Simulation summary

At the r2SCAN+rVV10 level, initially bare W(110), after adsorbing 3.5 O per nm² (0.85 nm² cell) shows an average Bader charge, before surface modification, on surface W atoms that receive 1 added O of -0.07 e, a post-modification mean Bader charge of surface W bound to 1 added O of 0.30 e, a dbb(W–W), mean over intact back bonds, before modification, surface W bonded to 1 added O of 2.717 Å and an average backbond length to W after the modification for surface W bound to 1 of the added O (intact backbonds only) of 2.736 Å.
At the harmonic transition-state theory on r2SCAN+rVV10//rev-vdW-DF2 level, the reaction Al(acac)(CH3)* → Al(CH3)* + acac* on Rh(111) (acac: acetylacetonate) (remark: the same calculation in rev-vdW-DF2 missed its lab check on barriers; the slab's lower magnetic state isn't used) shows a log10 k_fwd (s⁻¹) at 200 °C of -0.6, a log10 k_fwd (s⁻¹) at 300 °C of 1.9, a log10 k_fwd (s⁻¹) at 400 °C of 3.7 and a log10(k_rev/s⁻¹) at 300 °C, per site at unit coverages of 10.4.
According to HSE06 ΔSCF on r2SCAN+rVV10 geometries, a C atom (in CO2; bonded to 2 O, and to O of the surface) of reacted CO2 (turned into CHO3 (with OH from the slab, on Al)) on a-Al₂O₃ (7.2 OH/nm²) (coverage 0.90 per nm²) (remark: one small patch, and a learned potential made the glass; the surface is metastable, as it has a lower form; other products may be lower; less sure, as electrons probably drifted into a level that the hole pulls down) has a C 1s BE (vs. E_vac of the adsorbate-free surface, one-point calibration to experiment) of 295.78 eV.
At the ωB97M-V//ωB97X-D3(BJ) level, the gas-phase dissociative electron attachment e⁻ + FeCp(CO)2 → FeCp(CO)⁻ + CO (remark: not checked against measurements; spin-contaminated) shows a thermodynamic energy threshold E_thr at 0 K of 0.62 eV.
According to HSE06 on r2SCAN+rVV10 geometries, polar orthorhombic ZrO₂ with Ti substituting for 18.8% of the cations (stress-free, one quasi-random Zr26Ti6O64 cell, uniform polarization reversal with the polar and spacer layers swapping roles) (remark: another path to the same state is lower) has a theoretical energy gap (at the transition state) of 4.93 eV.
At the r2SCAN+rVV10 level, CF3COOH adsorbed on Si0.5Ge0.5(100)-(2×1), with one H on each dimer atom (coverage 0.82 per nm², intact) (remark: one random arrangement of the alloy; at best metastable, as a reacted form is lower in r2SCAN+rVV10) shows a shortest adsorbate-surface H···H contact (non-bonded) of 1.69 Å, a maximum change in C–O bond length upon adsorption of -0.012 Å, a maximum change in O–H bond length upon adsorption of 0.011 Å and a maximum change in C–F bond length upon adsorption of -0.008 Å.
According to HISS, F on O's site in amorphous In-Ga-Zn oxide (In:Ga:Zn = 2:1:2) (Fermi level at the conduction band minimum, against ½F2 and ½O2) (remark: a learned potential made the glass; not checked against measurements; some sites trap no further electrons; some of its traps are shallow in r2SCAN, and may ionise in a larger cell) has a root-mean-square deviation of the formation energy from its site average, charge -1 of 0.66 eV.
According to transition-state theory on optB88-vdW//r2SCAN+rVV10, the reaction [Cl]* + Ru(EtCp)2 → EtCp* + [Cl]Ru(EtCp) (Ru(EtCp)2 = bis(ethylcyclopentadienyl)ruthenium) at a full inhibitor layer of trichloro(propyl)silane (bound by Si(nPr)Cl3 → SiC3H7Cl2* + Cl*; 2.0 per nm²) on bare copper(111) (1.48 nm² cell, gas at 10 Pa) (remark: not checked against measurements; a lower path may exist; no saddle was found; the products lie above the transition state; with estimated vibrations) has a common logarithm of the net per-site reaction rate in s⁻¹ at 150 °C, competition from other reactions ignored of -26.4, a common logarithm of the net per-site reaction rate in s⁻¹ at 250 °C, competition from other reactions ignored of -20.8 and a common logarithm of the net per-site reaction rate in s⁻¹ at 350 °C, competition from other reactions ignored of -17.1.
According to RPBE, cubic Mo (No. 229) (in biaxial tension in (110), equal strains in the plane, free along its normal) (remark: not checked against measurements) has an ideal biaxial tensile strength σid (first peak in true stress) of 21.4 GPa and an engineering strain at the ideal biaxial strength of 10 %.
At the HSE06-D3(BJ)//r2SCAN+rVV10 with a ωB97M-V cluster correction level, the reaction C2H4(g) → C2H4* (addition to dangling bonds; one C atom bonds to each site) at the two atoms of one dimer (bare Si and bare Si) on otherwise H-covered Si(001)-2×1 (2.36 nm² cell) (remark: r2SCAN+rVV10 missed its lab check on barriers) shows an energy barrier measured from the adsorbed state of 0.19 eV, a ΔE‡ measured from the infinitely separated reactants of -0.47 eV and a barrier for the reverse reaction of 1.97 eV.
According to r2SCAN+rVV10, the reaction S-H* + MoO2Cl2 → S-MoO2Cl* + HCl (first ligand exchange) on Ge(100)-(2×1) with one SH and one H per dimer, all SH on the same side of the dimer row (1.28 nm² cell) has a Mo–S distance for the bond formed in the reaction, in the product of 2.28 Å.
According to PBE0-D3(BJ)//ωB97X-D3(BJ), dissociative electron ionisation of an isolated Nb(SiH₃)Cl₄ molecule into NbCl₄⁺, neutral SiH₃ and 2 outgoing electrons (remark: not checked against measurements) has a thermodynamic energy threshold E_thr at 0 K of 9.16 eV.
At the HSE06 on r2SCAN geometries level, InAs (F-43m) with Ge on 6.25% of the As sites (1.1×10²¹ cm⁻³) (periodic array of neutral dopants, at the undoped r2SCAN+rVV10 lattice, no spin-orbit coupling) (remark: not checked against measurements) shows a number of free holes contributed by each dopant atom of 1 and a theoretical bandgap of the undoped material of 0.382 eV.
At the PW6B95-D3(BJ)//ωB97X-D3(BJ) level, the gas-phase reaction Hf(CH3)2Cp2 + HOSiH2OSiH2OH → Hf(OSiH2OSiH2OH)(CH3)Cp2 + CH4 (second reactant: a molecular model of a pair of neighbouring silanols; surface modeled: silica) (remark: not checked against measurements; a proton relay through the neighboring OH wasn't searched, and can be far lower) shows an activation enthalpy at 298 K relative to the separated reactants on the singlet surface of -7.7 kJ mol⁻¹.
According to DFT (r2SCAN), diffusion of interstitial H in zinc-blende ZnTe (path: the lowest for long-range travel, charge -1) (remark: a rival form or path lies close; not checked against measurements) has a ΔVm (> 0 if the migration barrier rises under compression) of -3.0 Å³, a strain derivative of the migration barrier for biaxial strain in the (001) plane (tensile positive), minimum over orientations of -97 meV/%, a maximum ∂Em/∂ε_biax over orientations, (001) plane, tensile strain positive of 61 meV/%, a min. dE_m/dε over orientations (uniaxial stress ∥ [110], tensile ε > 0) of -123 meV/% and a highest change in migration barrier per unit tensile strain over all orientations, uniaxial stress along [110] of 30 meV/%.
According to hybrid DFT (HSE06), α-Ti₃SiC₂ (r2SCAN structure) has an areal ballistic conductance for transport normal to the (0001) plane of 0.481 ×10¹⁵ S/m², an areal ballistic conductance for transport normal to the (101̄0) plane of 0.472 ×10¹⁵ S/m², an areal ballistic conductance for transport normal to the (112̄0) plane of 0.474 ×10¹⁵ S/m² and an areal ballistic conductance for transport normal to the (101̄1) plane of 0.482 ×10¹⁵ S/m².